Simulation summary

1. C15 Mo2Zr (Fd-3m, cubic), Sc_{Zr}, 1 out of 8: r²SCAN lattice constant a 7.594 Å, mean distance from the doped site to its 16 nearest neighbours 3.182 Å, change in volume per atom -0.102 %
2. TiVN (P4/nmm): r²SCAN lattice constant a 3.043 Å, lattice constant c 7.149 Å, density 5.661 g/cm³, mean distance to the nearest neighbour 1.989 Å, mean distance from V to its nearest neighbour 1.954 Å
3. Sn5S6Se4, Cl substituting for S (site 2 of 3) in a sheet, 1 in 12: r²SCAN lattice constant a 3.758 Å, lattice constant b 32.41 Å, height between the outermost atoms 3.371 Å, mean distance from the doped site to its 3 nearest neighbours 2.782 Å, change in area per atom 0.711 %
4. trigonal HgCdS2 (P3m1, trigonal), I_{S} (next to 4 Cd), 1 out of 16: r²SCAN lattice constant a 4.226 Å, lattice constant c 13.79 Å, mean distance from the doped site to its 4 nearest neighbours 2.978 Å, change in volume per atom 3.595 %
5. monoclinic In3AuSr2 (Cm, monoclinic): r²SCAN lattice constant a 11.60 Å, lattice constant b 4.910 Å, lattice constant c 7.951 Å, density 7.047 g/cm³, mean distance to the nearest neighbour 3.034 Å, β of the conventional cell 131.8 °
6. rhombohedral Al2Co3Mo3 (R32, rhombohedral), Cu_{Al}, 1 out of 8: r²SCAN lattice constant a 6.939 Å, lattice constant c 7.569 Å, mean distance from the doped site to its 13 nearest neighbours 2.693 Å, change in volume per atom -0.604 %
7. orthorhombic Zn2AuPd8 (Immm, orthorhombic), Ni_{Zn}, 1 out of 6: GGA-PBEsol lattice constant a 4.034 Å, lattice constant b 6.842 Å, lattice constant c 11.86 Å, mean distance from the doped site to its 10 nearest neighbours 2.593 Å, change in volume per atom -0.360 %
8. rhombohedral CuAuF6 (R-3, rhombohedral), Cd_{Au}, 1 out of 4: r²SCAN lattice constant a 5.174 Å
9. tetragonal MnTaTi (I4mm, tetragonal): r²SCAN lattice constant a 3.043 Å, lattice constant c 9.627 Å, density 10.57 g/cm³, mean distance to the nearest neighbour 2.600 Å, shortest distance between two atoms 2.597 Å
10. B2 CuPd, As_{Pd}, 1 out of 16: r²SCAN lattice constant a 2.981 Å, mean distance from the doped site to its 8 nearest neighbours 2.570 Å, change in volume per atom 0.116 %
11. alpha-Pa, Zr_{Pa}, 1 out of 32: r²SCAN lattice constant a 3.922 Å, lattice constant c 3.172 Å, mean distance from the doped site to its 10 nearest neighbours 3.206 Å, change in volume per atom -0.193 %
12. cubic NiWTi2 (Fm-3m, cubic), Hf_{Ti}, 1 out of 16: r²SCAN lattice constant a 6.170 Å, mean distance from the doped site to its 8 nearest neighbours 2.713 Å, change in volume per atom 1.143 %
13. tetragonal Zr2ScMgC (P4/mmm, tetragonal), Si_{C}, 1 out of 6: r²SCAN lattice constant a 4.679 Å, lattice constant c 4.639 Å, mean distance from the doped site to its 6 nearest neighbours 2.512 Å, change in volume per atom 4.635 %
14. monoclinic Hg2PdK2Cl8 (C2/m, monoclinic): HSE lattice constant a 11.36 Å, lattice constant b 6.916 Å, density 3.789 g/cm³, mean distance to the nearest neighbour 2.467 Å, β of the conventional cell 106.6 °, mean distance from Hg to its 2 nearest neighbours 2.319 Å
15. ScPdSi (P31m): r²SCAN lattice constant a 6.565 Å, lattice constant c 3.942 Å
16. Al2CS (P-4m2), In substituting for Al, 1 in 16: r²SCAN lattice constant a 3.464 Å, lattice constant c 5.158 Å, mean distance from the doped site to its 2 nearest neighbours 2.176 Å, change in volume per atom 2.033 %
17. ScZnIn (P31m), Ag substituting for Zn (next to 3 In and 6 Sc), 1 in 9: r²SCAN lattice constant a 7.670 Å, lattice constant c 3.497 Å, mean distance from the doped site to its 9 nearest neighbours 2.917 Å, change in volume per atom 0.610 %
18. monoclinic Pt2KCsO4 (Pm, monoclinic): r²SCAN lattice constant a 5.035 Å, lattice constant b 6.074 Å, lattice constant c 6.462 Å
19. Hf4IrAu (P4/mmm), In substituting for Au, 11.1% In: r²SCAN lattice constant a 3.251 Å, lattice constant c 11.14 Å, mean distance from the doped site to its 12 nearest neighbours 3.078 Å, change in volume per atom 0.528 %
20. trigonal AlPtHf (P31m, trigonal): r²SCAN lattice constant a 7.028 Å, lattice constant c 3.666 Å
21. monoclinic SiS2 (C2, monoclinic), Ge_{Si} (site 1 of 2), 1 out of 16: r²SCAN lattice constant a 18.73 Å, lattice constant b 5.203 Å, lattice constant c 5.598 Å, mean distance from the doped site to its 4 nearest neighbours 2.238 Å, change in volume per atom 0.613 %
22. chalcopyrite GaAgSe2 (I-42d, tetragonal), Cu_{Ga}, 1 out of 8: r²SCAN lattice constant a 5.959 Å, lattice constant c 11.10 Å, mean distance from the doped site to its 4 nearest neighbours 2.380 Å, change in volume per atom -0.997 %
23. SiN2 (Pa-3), B substituting for Si, 1 in 16: r²SCAN lattice constant a 4.426 Å, mean distance from the doped site to its 6 nearest neighbours 1.857 Å, change in volume per atom -0.960 %
24. tetragonal NiMoNb2 (P4/mmm, tetragonal), substitutional vanadium on the Nb site, 1 out of 16: r²SCAN lattice constant a 3.205 Å, lattice constant c 6.003 Å, mean distance from the doped site to its 14 nearest neighbours 2.812 Å, change in volume per atom -0.773 %